Compound  Symmetry  System  Method  Remark  Result
hafnium trialuminide  I4/mmm, no. 139  with the lattice vectors of TiAl<sub>3</sub>  PBEsol  -  density of states N(E) averaged over approximately E<sub>F</sub> ± 0.2 eV 0.308 states/eV per atom; average Fermi velocity 6.403 10⁵ m/s; Drude plasma energy ħω_p averaged over directions 4.947 eV; bare in-plane plasma frequency ω<sub>p</sub>,ab 5.035 eV; intraband plasma frequency ω<sub>p</sub> (E ∥ c) 4.767 eV; (ρλ)_avg over directions 14.44 10⁻¹⁶ Ω m²
hcp Zn  P63/mmc  at 20 GPa  LDA  -  density of states N(E) averaged over approximately E<sub>F</sub> ± 0.2 eV 0.120 states/eV per atom
CsCl-type AuMg  -  uniaxially strained by -1.6% along [001]  vdW-DF-cx  -  density of states N(E) averaged over approximately E<sub>F</sub> ± 0.2 eV 0.274 states/eV per atom; average Fermi velocity 13.08 10⁵ m/s; Drude plasma energy ħω_p averaged over directions 8.813 eV; bare in-plane plasma frequency ω<sub>p</sub>,ab 8.832 eV; intraband plasma frequency ω<sub>p</sub> (E ∥ c) 8.775 eV; (ρλ)_avg over directions 8.748 10⁻¹⁶ Ω m²
VZrB<sub>2</sub>  P4/mmm, no. 123  with the lattice vectors of ZrVC<sub>2</sub>  PBE  -  density of states N(E) averaged over approximately E<sub>F</sub> ± 0.2 eV 0.348 states/eV per atom; average Fermi velocity 6.586 10⁵ m/s
In3Sb2As  P3m1  -  PW91  doubtful  density of states N(E) averaged over approximately E<sub>F</sub> ± 0.2 eV 0.036 states/eV per atom
ordered Ta<sub>0.75</sub>Nb<sub>0.25</sub>C  I4/mmm, no. 139  -  rev-vdW-DF2  -  density of states N(E) averaged over approximately E<sub>F</sub> ± 0.2 eV 0.336 states/eV per atom
SnSrP  P4/nmm, no. 129  -  RPBE+D3  -  density of states N(E) averaged over approximately E<sub>F</sub> ± 0.2 eV 0.279 states/eV per atom
Au<sub>2</sub>Ba  P6/mmm, no. 191  -  PBEsol  -  density of states N(E) averaged over approximately E<sub>F</sub> ± 0.2 eV 0.320 states/eV per atom; average Fermi velocity 6.780 10⁵ m/s; Drude plasma energy ħω_p averaged over directions 4.210 eV; bare in-plane plasma frequency ω<sub>p</sub>,ab 4.605 eV; intraband plasma frequency ω<sub>p</sub> (E ∥ c) 3.280 eV; (ρλ)_avg over directions 22.68 10⁻¹⁶ Ω m²